copper (Fm-3m), pair of substitutional molybdenum (replacing copper) and interstitial carbon atoms, supercell size: 108 sites / RPBE on rescaled r2SCAN geometries (remark: not checked against measurements; only an order of magnitude, with no vibrational entropy) / log10 of the equilibrium association constant K = [XY]/([X][Y]) in dilute solution at 100 °C (pair and free-solute concentrations per host atom): 18.9 / log10 of the equilibrium association constant K = [XY]/([X][Y]) in dilute solution at 400 °C (pair and free-solute concentrations per host atom): 10.8
Ir (Fm-3m), Al-C pair (Al on Ir's site and interstitial C), 108-site supercell / PBEsol on rescaled r2SCAN geometries (remark: not checked against measurements; the interaction reaches far, so further shells and periodic images may matter; only an order of magnitude, with no vibrational entropy) / log10 of the equilibrium association constant K = [XY]/([X][Y]) in dilute solution at 100 °C (pair and free-solute concentrations per host atom): 3.3 / log10 of the equilibrium association constant K = [XY]/([X][Y]) in dilute solution at 400 °C (pair and free-solute concentrations per host atom): 2.4
aluminium (Fm-3m), pair of substitutional titanium (replacing aluminum) and interstitial hydrogen atoms, supercell size: 108 sites / RPBE on rescaled r2SCAN geometries (remark: not checked against measurements; takes r2SCAN's k-mesh correction, which is too large for this functional; only an order of magnitude, with no vibrational entropy) / log10 of the equilibrium association constant K = [XY]/([X][Y]) in dilute solution at 100 °C (pair and free-solute concentrations per host atom): 4.0 / log10 of the equilibrium association constant K = [XY]/([X][Y]) in dilute solution at 400 °C (pair and free-solute concentrations per host atom): 2.6
elemental ruthenium (P63/mmc), pair of substitutional aluminum (replacing ruthenium) and interstitial carbon atoms, supercell size: 96 sites / PBEsol on rescaled r2SCAN geometries (remark: not checked against measurements; the interaction reaches far, so further shells and periodic images may matter; only an order of magnitude, with no vibrational entropy) / log10 of the equilibrium association constant K = [XY]/([X][Y]) in dilute solution at 100 °C (pair and free-solute concentrations per host atom): 3.1 / log10 of the equilibrium association constant K = [XY]/([X][Y]) in dilute solution at 400 °C (pair and free-solute concentrations per host atom): 2.2
Mo (Im-3m), Al-N pair (Al on Mo's site and interstitial N), 108-site supercell / RPBE on rescaled r2SCAN geometries (remark: not checked against measurements; the interaction reaches far, so further shells and periodic images may matter; only an order of magnitude, with no vibrational entropy) / log10 of the equilibrium association constant K = [XY]/([X][Y]) in dilute solution at 100 °C (pair and free-solute concentrations per host atom): 8.3 / log10 of the equilibrium association constant K = [XY]/([X][Y]) in dilute solution at 400 °C (pair and free-solute concentrations per host atom): 4.7